Computed values

| formula | space group | method | remark | result |
|---|---|---|---|---|
| LaPdGa3 | I4mm | DFT-PBEsol | without LO-TO splitting | ω_max(Γ) 224 1/cm |
| MoRu | Pmmn | DFT-PBEsol | - | transverse acoustic velocity v_T in polycrystalline form 3.222 km/s; Debye temperature derived from elastic moduli 441.8 K |